* Ni + Ni system (two neutral atoms in free space), ΔE = E_pair − ΣE_atom, lowest electronic state identified: scalar-relativistic LDA (remark: not checked against measurements) interaction energy at a separation of 1.2 Å 23.01 eV, interaction energy at a separation of 1.3 Å 12.14 eV, interaction energy at a separation of 1.4 Å 5.469 eV, interaction energy at a separation of 1.5 Å 1.391 eV, interaction energy at a separation of 1.6 Å -1.046 eV, interaction energy at a separation of 1.8 Å -3.241 eV
* technetium–bismuth neutral-atom pair in isolation, ΔE = E_pair − ΣE_atom, lowest electronic state identified: scalar-relativistic CCSD(T) (remark: not checked against measurements) interaction energy at a separation of 0.5 Å 4060.8 eV, interaction energy at a separation of 0.6 Å 2262.0 eV, interaction energy at a separation of 0.7 Å 1316.6 eV, interaction energy at a separation of 0.8 Å 782.1 eV, interaction energy at a separation of 0.9 Å 481.5 eV, interaction energy at a separation of 1 Å 308.1 eV
* sodium–indium neutral-atom pair in isolation, ΔE = E_pair − ΣE_atom, lowest electronic state identified: scalar-relativistic LDA (remark: not checked against measurements) interaction energy at a separation of 0.5 Å 1043.2 eV, interaction energy at a separation of 0.6 Å 590.9 eV, interaction energy at a separation of 0.7 Å 358.0 eV, interaction energy at a separation of 0.8 Å 229.0 eV, interaction energy at a separation of 0.9 Å 149.0 eV, interaction energy at a separation of 1 Å 94.38 eV
* hydrogen–gallium neutral-atom pair in isolation, ΔE = E_pair − ΣE_atom, lowest electronic state identified: scalar-relativistic CCSD(T) (remark: not checked against measurements) interaction energy at a separation of 1.2 Å -0.889 eV, interaction energy at a separation of 1.3 Å -1.911 eV
* vanadium–selenium neutral-atom pair in isolation, ΔE = E_pair − ΣE_atom, lowest electronic state identified: scalar-relativistic Hartree-Fock (remark: not checked against measurements) interaction energy at a separation of 2 Å -0.162 eV
* an isolated pair of neutral Co and Zn atoms, lowest electronic state found, relative to the separate atoms: scalar-relativistic CCSD(T) (remark: not checked against measurements) interaction energy at a separation of 1.4 Å 15.15 eV, interaction energy at a separation of 1.5 Å 9.777 eV, interaction energy at a separation of 1.6 Å 6.283 eV, interaction energy at a separation of 1.8 Å 2.501 eV, interaction energy at a separation of 2 Å 0.928 eV, interaction energy at a separation of 2.2 Å 0.349 eV
* sodium–tungsten neutral-atom pair in isolation, ΔE = E_pair − ΣE_atom, lowest electronic state identified: scalar-relativistic PBE0 (remark: not checked against measurements) interaction energy at a separation of 0.25 Å 7761.2 eV, interaction energy at a separation of 0.3 Å 4950.8 eV, interaction energy at a separation of 0.35 Å 3289.3 eV, interaction energy at a separation of 0.4 Å 2278.4 eV, interaction energy at a separation of 0.45 Å 1627.4 eV, interaction energy at a separation of 0.5 Å 1183.1 eV
* titanium–rhenium neutral-atom pair in isolation, ΔE = E_pair − ΣE_atom, lowest electronic state identified: scalar-relativistic LDA (remark: not checked against measurements) interaction energy at a separation of 0.3 Å 9228.4 eV, interaction energy at a separation of 0.35 Å 6158.4 eV, interaction energy at a separation of 0.4 Å 4204.6 eV, interaction energy at a separation of 0.45 Å 2934.7 eV, interaction energy at a separation of 0.5 Å 2101.2 eV, interaction energy at a separation of 0.6 Å 1145.3 eV
* lithium–xenon neutral-atom pair in isolation, ΔE = E_pair − ΣE_atom, lowest electronic state identified: scalar-relativistic MP2 (remark: not checked against measurements) interaction energy at a separation of 0.125 Å 7447.1 eV, interaction energy at a separation of 0.15 Å 5451.1 eV, interaction energy at a separation of 0.2 Å 3237.2 eV, interaction energy at a separation of 0.25 Å 2056.2 eV, interaction energy at a separation of 0.3 Å 1366.7 eV, interaction energy at a separation of 0.35 Å 950.9 eV
* an isolated pair of neutral Ar and Fe atoms, lowest electronic state found, relative to the separate atoms: scalar-relativistic r²SCAN (remark: not checked against measurements) interaction energy at a separation of 0.5 Å 908.2 eV, interaction energy at a separation of 0.6 Å 521.5 eV, interaction energy at a separation of 0.7 Å 288.8 eV, interaction energy at a separation of 0.8 Å 166.2 eV, interaction energy at a separation of 0.9 Å 103.1 eV, interaction energy at a separation of 1 Å 67.87 eV
* barium–bismuth neutral-atom pair in isolation, ΔE = E_pair − ΣE_atom, lowest electronic state identified: scalar-relativistic CCSD(T) (remark: not checked against measurements) interaction energy at a separation of 0.45 Å 6810.5 eV, interaction energy at a separation of 0.5 Å 4965.9 eV, interaction energy at a separation of 0.6 Å 2759.6 eV, interaction energy at a separation of 0.7 Å 1616.0 eV, interaction energy at a separation of 0.8 Å 999.2 eV, interaction energy at a separation of 0.9 Å 633.6 eV
* aluminum–arsenic neutral-atom pair in isolation, ΔE = E_pair − ΣE_atom, lowest electronic state identified: scalar-relativistic LDA (remark: not checked against measurements) interaction energy at a separation of 0.2 Å 8177.1 eV, interaction energy at a separation of 0.25 Å 5125.5 eV, interaction energy at a separation of 0.3 Å 3347.7 eV, interaction energy at a separation of 0.35 Å 2261.4 eV, interaction energy at a separation of 0.4 Å 1582.3 eV, interaction energy at a separation of 0.45 Å 1146.4 eV
* nitrogen–rhodium neutral-atom pair in isolation, ΔE = E_pair − ΣE_atom, lowest electronic state identified: scalar-relativistic Hartree-Fock (remark: not checked against measurements) interaction energy at a separation of 1 Å 33.00 eV, interaction energy at a separation of 1.1 Å 18.69 eV, interaction energy at a separation of 1.2 Å 10.63 eV, interaction energy at a separation of 1.3 Å 6.064 eV, interaction energy at a separation of 1.4 Å 3.727 eV, interaction energy at a separation of 1.5 Å 2.634 eV
* calcium–niobium neutral-atom pair in isolation, ΔE = E_pair − ΣE_atom, lowest electronic state identified: scalar-relativistic Hartree-Fock (remark: not checked against measurements) interaction energy at a separation of 0.6 Å 850.7 eV, interaction energy at a separation of 0.7 Å 521.0 eV, interaction energy at a separation of 0.8 Å 324.1 eV, interaction energy at a separation of 0.9 Å 203.3 eV, interaction energy at a separation of 1 Å 132.4 eV, interaction energy at a separation of 1.1 Å 88.44 eV
* an isolated pair of neutral P and Xe atoms, lowest electronic state found, relative to the separate atoms: scalar-relativistic ωB97M-V (remark: not checked against measurements) interaction energy at a separation of 0.6 Å 888.2 eV, interaction energy at a separation of 0.7 Å 540.5 eV, interaction energy at a separation of 0.8 Å 341.7 eV, interaction energy at a separation of 0.9 Å 227.5 eV, interaction energy at a separation of 1 Å 157.3 eV, interaction energy at a separation of 1.1 Å 110.1 eV
* carbon–lanthanum neutral-atom pair in isolation, ΔE = E_pair − ΣE_atom, lowest electronic state identified: scalar-relativistic ωB97M-V (remark: not checked against measurements) interaction energy at a separation of 1 Å 56.02 eV, interaction energy at a separation of 1.1 Å 32.63 eV, interaction energy at a separation of 1.2 Å 17.59 eV, interaction energy at a separation of 1.3 Å 8.201 eV, interaction energy at a separation of 1.4 Å 2.475 eV, interaction energy at a separation of 1.5 Å -0.985 eV
* titanium–iron neutral-atom pair in isolation, ΔE = E_pair − ΣE_atom, lowest electronic state identified: scalar-relativistic r²SCAN (remark: not checked against measurements) interaction energy at a separation of 0.2 Å 10646.8 eV, interaction energy at a separation of 0.25 Å 6530.4 eV, interaction energy at a separation of 0.3 Å 4177.8 eV, interaction energy at a separation of 0.35 Å 2801.4 eV, interaction energy at a separation of 0.4 Å 1967.0 eV, interaction energy at a separation of 0.45 Å 1434.3 eV
* magnesium–yttrium neutral-atom pair in isolation, ΔE = E_pair − ΣE_atom, lowest electronic state identified: scalar-relativistic MP2 (remark: not checked against measurements) interaction energy at a separation of 3 Å 0.044 eV
* an isolated pair of neutral Zn and Sb atoms, lowest electronic state found, relative to the separate atoms: scalar-relativistic Hartree-Fock (remark: not checked against measurements) interaction energy at a separation of 1.3 Å 45.18 eV, interaction energy at a separation of 1.4 Å 30.13 eV, interaction energy at a separation of 1.5 Å 20.42 eV, interaction energy at a separation of 1.6 Å 14.00 eV, interaction energy at a separation of 1.8 Å 6.754 eV, interaction energy at a separation of 2 Å 3.413 eV
* magnesium–iodine neutral-atom pair in isolation, ΔE = E_pair − ΣE_atom, lowest electronic state identified: scalar-relativistic Hartree-Fock (remark: not checked against measurements) interaction energy at a separation of 1.8 Å 4.971 eV, interaction energy at a separation of 2 Å 0.949 eV, interaction energy at a separation of 2.2 Å -0.980 eV, interaction energy at a separation of 2.4 Å -1.770 eV
* an isolated pair of neutral Ca atoms, lowest electronic state found, relative to the separate atoms: scalar-relativistic r²SCAN (remark: not checked against measurements) interaction energy at a separation of 3 Å 0.235 eV, interaction energy at a separation of 3.25 Å 0.054 eV, interaction energy at a separation of 3.5 Å -0.050 eV, interaction energy at a separation of 3.75 Å -0.198 eV
* an isolated pair of neutral Mn and Au atoms, lowest electronic state found, relative to the separate atoms: scalar-relativistic LDA (remark: not checked against measurements) interaction energy at a separation of 1.3 Å 38.60 eV, interaction energy at a separation of 1.4 Å 24.21 eV, interaction energy at a separation of 1.5 Å 14.71 eV, interaction energy at a separation of 1.6 Å 8.440 eV, interaction energy at a separation of 1.8 Å 1.145 eV, interaction energy at a separation of 2 Å -1.811 eV
* chromium–tungsten neutral-atom pair in isolation, ΔE = E_pair − ΣE_atom, lowest electronic state identified: scalar-relativistic CCSD(T) (remark: not checked against measurements; lacks spin-orbit coupling, which matters here) interaction energy at a separation of 1.1 Å 68.17 eV, interaction energy at a separation of 1.4 Å 8.586 eV, interaction energy at a separation of 1.5 Å 2.636 eV, interaction energy at a separation of 2 Å -1.949 eV
* phosphorus–hafnium neutral-atom pair in isolation, ΔE = E_pair − ΣE_atom, lowest electronic state identified: scalar-relativistic Hartree-Fock (remark: not checked against measurements; lacks spin-orbit coupling, which matters here) interaction energy at a separation of 0.9 Å 196.1 eV, interaction energy at a separation of 1 Å 125.2 eV, interaction energy at a separation of 1.1 Å 80.49 eV, interaction energy at a separation of 1.2 Å 52.71 eV, interaction energy at a separation of 1.3 Å 34.91 eV, interaction energy at a separation of 1.4 Å 23.05 eV